Simulation summary

[r²SCAN+U+rVV10] Tl₂Ti₅O₁₁ [C2/m]: ΔE_f = -2.87 eV atom⁻¹
[HSEsol] Be₂GaGe₂N₅ [Cmc2₁]: ΔE_f = -0.73 eV atom⁻¹
[r²SCAN+rVV10] Ba₄As₂Te [I4̄2d]: ΔE_f = -1.61 eV atom⁻¹
[r²SCAN] Zr2NbSi2 [P4/mbm]: ΔE_f = -0.91 eV atom⁻¹
[r²SCAN] HfAu₇ [Fm3̄m]: ΔE_f = -0.07 eV atom⁻¹
[r²SCAN+rVV10] ZnHfN₂ [P3m1]: ΔE_f = -1.23 eV atom⁻¹
[r²SCAN] As₂O₃ [Pna2₁]: ΔE_f = -1.26 eV atom⁻¹; vs lab value: As2O3 (phase not stated): formation enthalpy -156.15 kcal/mol (298 K)
[r²SCAN] Ca₂MnN₂ [C2/m]: ΔE_f = -0.95 eV atom⁻¹
[r²SCAN] Mg₂PN₃ [P4₂/mnm]: ΔE_f = -1.06 eV atom⁻¹
[HSE06+D3] Cs8TaNbAs2S6 [P1]: ΔE_f = -1.18 eV atom⁻¹
[r²SCAN] Sc₄Hf₂C₄IBr [Pmma]: ΔE_f = -1.05 eV atom⁻¹
[r²SCAN+rVV10] Sm₄(HO₂)(SeO₄)₄(OH)₃ [P1]: ΔE_f = -1.79 eV atom⁻¹
[r²SCANh] K₉Ti₅ON₉ [Ima2]: ΔE_f = -1.06 eV atom⁻¹
[r²SCAN] ZnPt₂O₆ [P4₂/mnm]: ΔE_f = -0.74 eV atom⁻¹
[r²SCAN+rVV10] Hg₈AlSbSi₂Te₁₆ [P4̄]: ΔE_f = -0.15 eV atom⁻¹
[HSEsol] YWN₃ [Pna2₁]: ΔE_f = -1.13 eV atom⁻¹
[r²SCAN] Gd₂Ir₃Si [R3̄m]: ΔE_f = -0.96 eV atom⁻¹
[r²SCAN] PdAg₃ [Pm3̄m]: ΔE_f = -0.07 eV atom⁻¹
[r²SCANh] Mg11HfBeSi11As24 [P1]: ΔE_f = -0.43 eV atom⁻¹
[r²SCAN] Ni₈O₇ [Fm3̄m]: ΔE_f = -1.00 eV atom⁻¹
[r²SCAN] NiCuZn₂ [Fm3̄m]: ΔE_f = -0.17 eV atom⁻¹
[r²SCAN] Zr7Ta2N9 [Fm-3m]: ΔE_f = -1.73 eV atom⁻¹
[r²SCAN] Li₂Ca₂SiTe [Pmc2₁]: ΔE_f = -0.89 eV atom⁻¹
[r²SCAN] CaLaYO₄ [Pnma]: ΔE_f = -3.54 eV atom⁻¹